Fe7Al2 [P-3m1], biaxial ε_∥ = +3.6%, (0001) plane / r2SCAN+rVV10 / DOS near E_F (about ±0.2 eV) 0.498 states/eV per atom / spin polarization near the Fermi level -38.80 % / highest spin magnetic moment among all atomic sites 2.701 Bohr magnetons
Sr2PdGa3 [Pmm2] / DFT (PBEsol) (remark: doubtful: it relaxed to a cell whose proportions differ from the given one's by over 8%) / DOS near E_F (about ±0.2 eV) 0.623 states/eV per atom / Drude ħω_p (rms average over x, y and z) 4.730 eV / ⟨ρλ⟩ (orientational average) 14.05 10⁻¹⁶ Ω m²
OsOBr2 [Immm] / HISS+SOC / DOS near E_F (about ±0.2 eV) 0.185 states/eV per atom / average v_F 9.678 10⁵ m/s
CaNi3Al2 [P6/mmm] / r2SCAN meta-GGA (remark: doubtful) / DOS near E_F (about ±0.2 eV) 0.379 states/eV per atom
Cr2InB [P63/mmc] / PBEsol+SOC / DOS near E_F (about ±0.2 eV) 0.920 states/eV per atom / highest spin magnetic moment among all atomic sites 0.449 Bohr magnetons / largest magnitude of the atomic orbital moment μ_L 0.008 Bohr magnetons
MgHf2Sn [P4/mmm] / optB86b-vdW / DOS near E_F (about ±0.2 eV) 0.781 states/eV per atom / average v_F 4.369 10⁵ m/s
SrPdRhGe2 [I-4m2], on the lattice of CaPdRhGe2 / HSE06 hybrid DFT / DOS near E_F (about ±0.2 eV) 0.510 states/eV per atom
CaAg2Ge2 [I4/mmm], in the unit cell of CaNi2Ge2 / optB88-vdW / DOS near E_F (about ±0.2 eV) 0.236 states/eV per atom
VTa2NbC4 [Cmmm] / DFT (PBEsol) / DOS near E_F (about ±0.2 eV) 0.387 states/eV per atom / modulus of rigidity (Hill average) 224.3 GPa / modulus of elasticity (Hill average) 548.4 GPa / Hill-averaged Poisson ratio 0.223 / polycrystalline P-wave velocity 7.567 km s⁻¹ / polycrystalline transverse sound velocity 4.521 km s⁻¹
Zr2Sn [P63/mmc] / MS0 (remark: doubtful) / DOS near E_F (about ±0.2 eV) 0.338 states/eV per atom
CaAg2La [Fm-3m] / DFT (PBEsol) / DOS near E_F (about ±0.2 eV) 0.745 states/eV per atom / average v_F 4.390 10⁵ m/s / modulus of rigidity (Hill average) 21.24 GPa / modulus of elasticity (Hill average) 56.20 GPa / C11 74.31 GPa / C12 42.32 GPa
Pb2HgSnS4 [Pmm2] / SCAN / DOS near E_F (about ±0.2 eV) 0.111 states/eV per atom
Si2CGe [P-4m2], at 10 GPa / HSE06 hybrid DFT / DOS near E_F (about ±0.2 eV) 0.117 states/eV per atom
CsBiN [C2/m], biaxial ε_∥ = -1%, (010) plane / AM05 / DOS near E_F (about ±0.2 eV) 0.555 states/eV per atom
PdNi3Si4 [Amm2], +2% equibiaxial strain in (100), other strain components zero / r2SCAN meta-GGA / DOS near E_F (about ±0.2 eV) 0.274 states/eV per atom / E_strain 11.78 meV atom⁻¹ / mean biaxial stress (tension positive) 7.325 GPa
V2W [I4/mmm], in the unit cell of Nb2W / r2SCAN+rVV10 / DOS near E_F (about ±0.2 eV) 1.473 states/eV per atom / average v_F 3.028 10⁵ m/s
TaZr2Ge6 [C222] / DFT (PBEsol) / DOS near E_F (about ±0.2 eV) 0.304 states/eV per atom / modulus of rigidity (Hill average) 104.7 GPa / modulus of elasticity (Hill average) 250.5 GPa / Hill-averaged Poisson ratio 0.197 / polycrystalline P-wave velocity 5.645 km s⁻¹ / polycrystalline transverse sound velocity 3.469 km s⁻¹
YCuBC [P4/nmm] / HSE06 hybrid DFT / DOS near E_F (about ±0.2 eV) 0.211 states/eV per atom / modulus of rigidity (Hill average) 83.11 GPa / modulus of elasticity (Hill average) 206.9 GPa / C11 244.9 GPa / C12 89.28 GPa / C13 75.68 GPa
MgV2Rh3 [P4/mmm], in the unit cell of MgTi2Rh3 / HSE06 hybrid DFT / DOS near E_F (about ±0.2 eV) 0.472 states/eV per atom / spin polarization near the Fermi level 80.33 % / highest spin magnetic moment among all atomic sites 1.492 Bohr magnetons
CsCl-type MgLa / WC / DOS near E_F (about ±0.2 eV) 1.011 states/eV per atom / average v_F 3.748 10⁵ m/s
Sc2Ni2Si [Immm], biaxial ε_∥ = -1.5%, (001) plane / DFT-LDA / DOS near E_F (about ±0.2 eV) 0.815 states/eV per atom / E_strain 5.811 meV atom⁻¹ / mean biaxial stress (tension positive) -4.241 GPa
MgIr2Sn2 [P-3m1], +1.5% equibiaxial strain in (11-20), other strain components zero / r2SCAN meta-GGA / DOS near E_F (about ±0.2 eV) 0.385 states/eV per atom / E_strain 8.470 meV atom⁻¹ / mean biaxial stress (tension positive) 4.636 GPa
CaMg2Pt3 [P4/mmm], in the unit cell of CaMg2Au3 / r2SCAN meta-GGA / DOS near E_F (about ±0.2 eV) 0.379 states/eV per atom
CoAlGe [P4/nmm], biaxial ε_∥ = -1%, (110) plane / r2SCAN+rVV10 / DOS near E_F (about ±0.2 eV) 0.325 states/eV per atom / spin polarization near the Fermi level 21.88 % / highest spin magnetic moment among all atomic sites 0.647 Bohr magnetons / E_strain 2.809 meV atom⁻¹ / mean biaxial stress (tension positive) -3.210 GPa
Ge2SiC [Pmm2], +3% biaxial strain in the (001) plane, other dimensions held / optPBE-vdW / DOS near E_F (about ±0.2 eV) 0.241 states/eV per atom / average v_F 8.214 10⁵ m/s
Ta2VSi2 [P4/mbm] / r2SCAN+SOC / DOS near E_F (about ±0.2 eV) 0.629 states/eV per atom
BaPdAlSi2 [I4mm] / optB88-vdW / DOS near E_F (about ±0.2 eV) 0.369 states/eV per atom
ScNbCo4 [F-43m], biaxial ε_∥ = -1%, (110) plane / SCAN / DOS near E_F (about ±0.2 eV) 1.223 states/eV per atom
ZrAl2Si [Cmcm] / LDA (VWN) / DOS near E_F (about ±0.2 eV) 0.292 states/eV per atom
SnSeTe [P-3m1] / LDA (VWN) / DOS near E_F (about ±0.2 eV) 0.674 states/eV per atom
NiPdZn2As2 [P-4m2], -0.75% uniaxial strain along [100] / HSE12s / DOS near E_F (about ±0.2 eV) 0.224 states/eV per atom / E_strain 0.214 meV atom⁻¹ / uniaxial stress (tension positive) -0.548 GPa
MgSiN2 [R-3m], on the lattice of MgCN2 / DFT-LDA / DOS near E_F (about ±0.2 eV) 0.053 states/eV per atom